Calculated properties

When Au1 La1 Zn1 [Pnma] is calculated with HSE, the density of states within about 0.4 eV of the Fermi level is 0.524 states/eV per atom.

When Cd6 Se5 Te1 [P-3m1] is calculated with r²SCAN, the density of states within about 0.4 eV of the Fermi level is 0.141 states/eV per atom.

We ran r2SCAN+rVV10 on Cu5 Ni4 Sn3 [P3m1] and found that its density of states within about 0.4 eV of the Fermi level is 0.444 states/eV per atom.

We ran vdW-DF3-opt1 on VZnHgGa [Pmmm] and found that its density of states within about 0.4 eV of the Fermi level is 0.641 states/eV per atom.

When Co3 Fe3 Ni5 Pd1 [Pmm2] (under an applied pressure of 16 GPa) is calculated with AM05, the density of states within about 0.4 eV of the Fermi level is 0.869 states/eV per atom, the spin polarisation near the Fermi level is -38.42 % and the largest spin moment on one atom is 2.678 μB.

When W2IrRh3Al2 [Cmmm] is calculated with optB88-vdW, the density of states within about 0.4 eV of the Fermi level is 0.361 states/eV per atom.

We ran r²SCAN on Ir2 O7 Sb2 [Fd-3m] and found that its density of states within about 0.4 eV of the Fermi level is 0.333 states/eV per atom.

We ran LDA on Co1 Rh2 S4 [Fd-3m] and found that its density of states within about 0.4 eV of the Fermi level is 0.564 states/eV per atom.

When Nb2 Re1 S8 V1 [Imm2] is calculated with r2SCAN+D3(BJ), the density of states within about 0.4 eV of the Fermi level is 0.382 states/eV per atom.

We ran r²SCAN on Hf1 Li8 Mn3 [P3m1] (remark: not the ground state) and found that its density of states within about 0.4 eV of the Fermi level is 0.606 states/eV per atom, its spin polarisation near the Fermi level is -32.78 % and its largest spin moment on one atom is 4.354 μB.

We ran EV93 on WHfS2Te2 [P-3m1] (-1.5% biaxial strain in the (0001) plane, other dimensions held) and found that its density of states within about 0.4 eV of the Fermi level is 0.425 states/eV per atom.

When Co1 Fe13 Ir2 [P4/mmm] is calculated with HSE03, the density of states within about 0.4 eV of the Fermi level is 0.368 states/eV per atom, the spin polarisation near the Fermi level is -34.55 % and the largest spin moment on one atom is 3.243 μB.

When Ag7 Au1 In2 Sb1 [Cm] is calculated with HSE, the density of states within about 0.4 eV of the Fermi level is 0.252 states/eV per atom.

When Ga4Al2N3AsP2 [R3] (+2.4% biaxial strain in the (0001) plane) is calculated with WC, the density of states within about 0.4 eV of the Fermi level is 0.078 states/eV per atom.

We ran LDA on Au1 Cu2 Ge1 Te4 [P1] and found that its density of states within about 0.4 eV of the Fermi level is 0.429 states/eV per atom.

When Ba1 Fe1 O6 Pt1 [P-31c] (spin-polarized, FM) is calculated with rSCAN, the density of states within about 0.4 eV of the Fermi level is 0.421 states/eV per atom, the spin polarisation near the Fermi level is 45.54 % and the largest spin moment on one atom is 2.364 μB.

When Zr4AlIn [Pmma] is calculated with r²SCAN, the density of states within about 0.4 eV of the Fermi level is 0.916 states/eV per atom and the energy relative to the P-6m2 order is -0.841 meV/atom.

We ran HSE06+D3(BJ) on C12H16Cl2AuN4O2 [P-1] (under biaxial strain of +0.8% in the (001) plane) (remark: doubtful: the average over energy may be far from the value at the Fermi level itself, and can even change the other way) and found that its density of states within about 0.4 eV of the Fermi level is 0.066 states/eV per atom.

When Al2 Ge1 Pt2 Ta1 [I4/mmm] is calculated with HSE, the density of states within about 0.4 eV of the Fermi level is 0.310 states/eV per atom.

When Ag3 Pt1 Zn1 [Cm] is calculated with GGA-PBEsol, the density of states within about 0.4 eV of the Fermi level is 0.315 states/eV per atom.

When SrLaCu2Al12 [I4/mmm] (on the lattice of SrLaCu2Ga12) is calculated with GGA-PBEsol, the density of states within about 0.4 eV of the Fermi level is 0.266 states/eV per atom.

We ran r²SCAN on Co1 Ge4 [P3121] (in the RuGe4 lattice) and found that its density of states within about 0.4 eV of the Fermi level is 0.252 states/eV per atom, its shear modulus (Hill average) is 52.49 GPa, its Young's modulus (Hill average) is 124.9 GPa, its elastic constant C11 is 140.5 GPa, its elastic constant C12 is 41.03 GPa and its elastic constant C13 is 20.03 GPa.

We ran r²SCAN on Ga4 La3 Pd4 [Immm] and found that its density of states within about 0.4 eV of the Fermi level is 0.717 states/eV per atom.

When Al7 Nb2 Ru1 Ti2 [Imm2] is calculated with vdW-DF, the density of states within about 0.4 eV of the Fermi level is 0.582 states/eV per atom.